Computed values

A neutral Zr vacancy (site 4 of 4) in Zr8Ga4CN3 in P-3m1 (48-atom cell, from the pure elements) was studied in PET-OMat-S (machine-learned potential), where its defect formation energy equals 3.0 eV. A neutral magnesium-on-zinc antisite (Mg_Zn) (site 4 of 4) in Cd2 Mg1 Te7 Zn4 in R3m, No. 160 (42-atom supercell, referenced to the pure elements) was studied in SevenNet-0 (machine-learned potential), where its defect formation energy equals -0.9 eV. A neutral magnesium-on-silver antisite (Mg_Ag) in Ag4 Ba1 Mg2 in I4/mmm, No. 139 (28-atom supercell, referenced to the pure elements) was studied in HSE06 (remark: doubtful: it includes the strain energy of another functional's geometry), where its defect formation energy equals 0.3 eV. Within LDA, a neutral Mg vacancy (next to 1 Ga, 3 Mg and 12 Zn) in Mg3Zn8Ga in Cm (36-atom cell, from the pure elements) (remark: doubtful: it includes the strain energy of another functional's geometry) is found to have a defect formation energy of 1.9 eV. A neutral palladium vacancy (V_Pd) (4-fold site) in Ca2 Ge4 Pd3 Rh1 in P4̄m2, No. 115 (40-atom supercell, referenced to the pure elements) was studied in PBEsol, where its defect formation energy equals 1.9 eV. Within PBEsol, a neutral silver-on-copper antisite (Ag_Cu) (next to 6 Ag and 5 Cu) in Ag3 Cu4 in P1, No. 1 (supercell of 35 atoms, under copper-rich conditions) is found to have a defect formation energy of -0.1 eV. A neutral gold-on-hafnium antisite (Au_Hf) (10-fold site) in Au5 Hf3 in P4/mmm, No. 123 (supercell of 32 atoms, under gold-rich conditions) was studied in r²SCAN, where its defect formation energy equals 0.0 eV. A neutral gallium-on-aluminum antisite (Ga_Al) (site 3 of 3) in Al5 Ga1 P6 in P4̄m2, No. 115 (48-atom supercell, referenced to the pure elements) was studied in r²SCAN, where its defect formation energy equals 0.5 eV. Within r²SCAN, a neutral copper-on-magnesium antisite (Cu_Mg) in Cu2 La2 Mg1 in P4/mbm, No. 127 (30-atom supercell, referenced to the pure elements) is found to have a defect formation energy of 0.6 eV. A neutral copper vacancy (V_Cu) in Ba2 Cu2 Se5 Th1 in C2/m, No. 12 (30-atom supercell, referenced to the pure elements) was studied in PBEsol, where its defect formation energy equals 0.7 eV. Within HSE06+D3(BJ), a neutral selenium vacancy (V_Se) (site 5 of 6) in Ga8 S1 Se6 Te1 in P3m1, No. 156 (48-atom supercell, referenced to the pure elements) (remark: doubtful: it includes the strain energy of another functional's geometry) is found to have a defect formation energy of 3.5 eV. Within r²SCAN, a neutral Ag vacancy in ScPtAg in P4/nmm (24-atom cell, from the pure elements) is found to have a defect formation energy of 1.2 eV. A neutral nickel vacancy (V_Ni) (site 5 of 8) in Fe1 Ni12 Pd2 Pt1 in Pmm2, No. 25 (32-atom supercell, referenced to the pure elements) was studied in r2SCAN+rVV10 (remark: doubtful: it includes the strain energy of another functional's geometry), where its defect formation energy equals 1.2 eV. Within r2SCAN+rVV10, a neutral interstitial nitrogen atom (Nᵢ) in Ni1 Ti2 in I4/mcm, No. 140 (supercell of 24 atoms, under nickel-rich conditions) (remark: doubtful: a label or description may not fit the structure that was computed) is found to have a defect formation energy of -2.7 eV. Within PBEsol, a neutral aluminum vacancy (V_Al) (next to 4 Al, 4 Ta and 4 Ti) in Al3 Ta1 Ti2 in Cmmm, No. 65 (36-atom supercell, referenced to the pure elements) (remark: doubtful) is found to have a defect formation energy of 2.9 eV. A neutral Cd interstitial in CdHgSe2 in I-42d (32-atom cell, from the pure elements) was studied in HSE06 (remark: doubtful: it includes the strain energy of another functional's geometry), where its defect formation energy equals 1.4 eV. Within r2SCAN+SOC, a neutral Cu-on-Pt antisite in Pt2CuGa in P4/mmm (32-atom cell, from the pure elements) (remark: doubtful: it includes the strain energy of another functional's geometry) is found to have a defect formation energy of 0.6 eV. Within optPBE-vdW, a neutral nickel-on-antimony antisite (Ni_Sb) in Ni1 Sb2 Ti3 Zr3 in P31m, No. 157 (27-atom supercell, referenced to the pure elements) (remark: doubtful: it includes the strain energy of another functional's geometry) is found to have a defect formation energy of 1.6 eV. Within r²SCAN, a neutral Ga vacancy in Mn2FeGa in P4/mmm (32-atom cell, from the pure elements) (remark: doubtful: it relaxed to a cell whose proportions differ from the given one's by over 8%) is found to have a defect formation energy of 2.7 eV. Within PET-OMat-S (machine-learned potential), the neutral antimony self-interstitial (Sbᵢ) in Al1 As3 In7 Sb5 in P3m1, No. 156 (48-atom supercell, referenced to the pure elements) is found to have a defect formation energy of 2.0 eV. Within HSE06, a neutral Cu-on-Al antisite (14-fold site) in IrCuAl2 in Cmme (32-atom cell, from the pure elements) (remark: doubtful: it includes the strain energy of another functional's geometry) is found to have a defect formation energy of 1.6 eV. Within r²SCAN, a neutral germanium-on-tin antisite (Ge_Sn) (site 1 of 4) in Ge3 Sn2 in Cm, No. 8 (supercell of 30 atoms, under tin-rich conditions) is found to have a defect formation energy of 0.0 eV. Within HSE06, a neutral vanadium-on-tellurium antisite in Cu3 Se2 Te2 V1 in Cmm2, No. 35 (32-atom supercell, referenced to the pure elements) (remark: doubtful: it includes the strain energy of another functional's geometry) is found to have a defect formation energy of 3.4 eV. A neutral gallium vacancy (V_Ga) in Ga2 In4 P3 Sb3 in C2, No. 5 (24-atom supercell, referenced to the pure elements) was studied in r²SCAN, where its defect formation energy equals 2.7 eV. A neutral molybdenum vacancy (V_Mo) in B2 WMo (supercell of 32 atoms, under molybdenum-rich conditions) was studied in HSE06 (remark: doubtful: it includes the strain energy of another functional's geometry), where its defect formation energy equals 4.1 eV. A neutral nickel-on-silicon antisite (Ni_Si) in Hf1 Ni4 Si2 in P4₂/mnm, No. 136 (28-atom supercell, referenced to the pure elements) was studied in AM05 (remark: doubtful: it includes the strain energy of another functional's geometry), where its defect formation energy equals 2.3 eV. A neutral titanium vacancy (V_Ti) in Al16 Ru7 Ti6 in Fm3̄m, No. 225 (29-atom supercell, referenced to the pure elements) was studied in PBEsol, where its defect formation energy equals 1.7 eV. Within HSE06, a neutral N interstitial in Ag3In in C2/m (32-atom cell, In-rich) (remark: doubtful: it includes the strain energy of another functional's geometry) is found to have a defect formation energy of 3.0 eV. The neutral oxygen self-interstitial (Oᵢ) in Be1 O1 in Pm3̄n, No. 223 (supercell of 48 atoms, under oxygen-rich conditions) was studied in MACE-MPA-0 (machine-learned potential), where its defect formation energy equals 1.5 eV. A neutral copper-on-nitrogen antisite (Cu_N) in C2 Cu1 N1 Zr4 in R3̄m, No. 166 (32-atom supercell, referenced to the pure elements) was studied in BEEF-vdW (remark: doubtful: it includes the strain energy of another functional's geometry), where its defect formation energy equals 5.2 eV. Within PET-OMat-S (machine-learned potential), a neutral zinc vacancy (V_Zn) in Cu1 Hf2 Zn6 in P3̄m1, No. 164 (27-atom supercell, referenced to the pure elements) is found to have a defect formation energy of 0.5 eV. A neutral gold vacancy (V_Au) in Au1 Ni5 Sn2 in Ama2, No. 40 (48-atom supercell, referenced to the pure elements) was studied in HSE06 (remark: doubtful: it includes the strain energy of another functional's geometry), where its defect formation energy equals 0.4 eV.